Computed values

Calculations on gaseous PEt⁻ (doublet, anion of: ethylphosphorus) with ωB97X-D3(BJ) yield a Hirshfeld charge on the P atom of -0.66 e, a Hirshfeld charge on the ethyl ligand of -0.34 e, a Hirshfeld spin population on the P atom of 0.90 and a Hirshfeld spin population on the ethyl ligand of 0.10.